* tetragonal Sr2NiPt3Ga4 (P-4m2, tetragonal): r²SCAN states at Fermi level with spin-orbit coupling 0.49 per eV per atom